Computed values

At the HSE06 level, LaRhAgGa2 (P4/nmm) (remark: doubtful: it includes the strain energy of another functional's geometry) shows a formation energy of -0.71 eV/atom.
According to SevenNet-l3i5 (machine-learned potential), a neutral Sn-on-Ge antisite (site 1 of 2) in SnSiGe2 (C222) (24-atom cell, from the pure elements) has a formation energy of 0.37 eV.
According to PBEsol, triclinic Pt6Cu5 (P1, triclinic) has a density of states within about 0.4 eV of the Fermi level of 0.756 states/eV per atom.
At the r2SCAN+rVV10 level, trigonal Pb2SnS2Se(10-10) surface (P-3m1, trigonal) (10.9 Å thick) shows an electron affinity of 3.97 eV.